{"formula": "cubic Ir", "sg": "Fm-3m, #225", "case": "free-standing (111) slab, 1.78 nm thick,, 8 ML thick", "xc": "r2SCAN", "remark": "not checked against measurements", "excess energy over the bulk crystal (0 K) [eV/atom]": 0.250, "excess energy per nominal surface area (0 K) [J/m²]": 2.50}
{"formula": "cubic Al", "sg": "Fm-3m, #225", "case": "freestanding nanowire (growth direction [100], diameter 0.87 nm), 15-atom repeat unit", "xc": "RPBE on rescaled r2SCAN geometries", "remark": "not checked against measurements", "excess energy over the bulk crystal (0 K) [eV/atom]": 0.473, "excess energy per nominal surface area (0 K) [J/m²]": 1.00}
{"formula": "cubic NiSi2", "sg": "Fm-3m, #225", "case": "free-standing (100) slab, 0.45 nm thick,, 3 atomic planes thick, silicon outermost on each side", "xc": "PBEsol on rescaled r2SCAN geometries", "remark": "not checked against measurements", "excess energy over the bulk crystal (0 K, surplus atoms referred to diamond Si) [eV/atom]": 0.607, "excess energy per nominal surface area (0 K, surplus atoms referred to diamond Si) [J/m²]": 1.67}
{"formula": "cubic Mo", "sg": "Im-3m, #229", "case": "free-standing (111) slab, 1.82 nm thick,, 20 ML thick", "xc": "RPBE on rescaled r2SCAN geometries", "remark": "not checked against measurements", "excess energy over the bulk crystal (0 K) [eV/atom]": 0.305, "excess energy per nominal surface area (0 K) [J/m²]": 2.80}
{"formula": "TaAs", "sg": "I41md", "case": "free-standing 0.95 nm diameter [110] nanowire, 20 atoms per repeat, as Ta10As10", "xc": "RPBE on rescaled r2SCAN geometries", "remark": "not checked against measurements; partly reconstructed from the ideal cut", "excess energy over the bulk crystal (0 K) [eV/atom]": 0.542, "excess energy per nominal surface area (0 K) [J/m²]": 1.17}
{"formula": "hexagonal Co", "sg": "P6_3/mmc, #194", "case": "free-standing (0001) slab, 2.97 nm thick,, 15 ML thick", "xc": "RPBE on rescaled PBEsol geometries", "remark": "not checked against measurements", "excess energy over the bulk crystal (0 K) [eV/atom]": 0.085, "excess energy per nominal surface area (0 K) [J/m²]": 1.87}
{"formula": "MoSi2", "sg": "I4/mmm", "case": "free-standing 1.95 nm thick (001) film, 15 atomic layers, both faces Si-terminated and cut 1.29 Å above the next Mo layer", "xc": "r2SCAN", "remark": "not checked against measurements", "excess energy over the bulk crystal (0 K) [eV/atom]": 0.210, "excess energy per nominal surface area (0 K) [J/m²]": 2.46}
{"formula": "tetragonal Al2Cu", "sg": "I4/mcm, #140", "case": "freestanding nanowire (growth direction [100], diameter 1 nm), 33-atom Al22Cu11 repeat unit", "xc": "PBEsol on rescaled r2SCAN geometries", "remark": "not checked against measurements; partly reconstructed from the ideal cut", "excess energy over the bulk crystal (0 K) [eV/atom]": 0.549, "excess energy per nominal surface area (0 K) [J/m²]": 1.53}
{"formula": "orthorhombic Si2Ti", "sg": "Fddd, #70", "case": "freestanding nanowire (growth direction [001], diameter 0.56 nm), crystal axes a, b, c in increasing length, each repeating unit containing 15 atoms as Ti5Si10", "xc": "r2SCAN", "remark": "not checked against measurements; partly reconstructed from the ideal cut; magnetic here, unlike the bulk, perhaps spuriously", "excess energy over the bulk crystal (0 K) [eV/atom]": 1.063, "excess energy per nominal surface area (0 K) [J/m²]": 1.70}
{"formula": "cubic AlCo", "sg": "Pm-3m, #221", "case": "free-standing (110) slab, 1.8 nm thick,, 9 ML thick", "xc": "RPBE on rescaled PBEsol geometries", "remark": "not checked against measurements", "excess energy over the bulk crystal (0 K) [eV/atom]": 0.159, "excess energy per nominal surface area (0 K) [J/m²]": 1.96}
{"formula": "orthorhombic RhSi", "sg": "Pnma, #62", "case": "freestanding nanowire (growth direction [001], diameter 0.62 nm), 14-atom Rh7Si7 repeat unit", "xc": "r2SCAN", "remark": "not checked against measurements", "excess energy over the bulk crystal (0 K) [eV/atom]": 1.209, "excess energy per nominal surface area (0 K) [J/m²]": 2.19}